Calculated properties

trigonal La₂O₂Se [P-3m1], at 600 K
functional: DFT (r2SCAN)
cubic forces at classical thermal displacements percent of harmonic: 20
four phonon percent of heat carrying phonons scattering: 10
tunnelling percent of conductivity: 4

trigonal BaGaSnH [P3m1], at 300 K
functional: DFT (r2SCAN)
cubic forces at classical thermal displacements percent of harmonic: 21
four phonon percent of heat carrying phonons scattering: 10
tunnelling percent of conductivity: 1

hexagonal Ce₃CdAlS₇ [P6₃], at 300 K
functional: DFT (r2SCAN)
cubic forces at classical thermal displacements percent of harmonic: 18
four phonon percent of heat carrying phonons scattering: 6
tunnelling percent of conductivity: 20

perovskite HoCrO₃, at 600 K
functional: r2SCAN+U
cubic forces at classical thermal displacements percent of harmonic: 19
four phonon percent of heat carrying phonons scattering: 13
tunnelling percent of conductivity: 11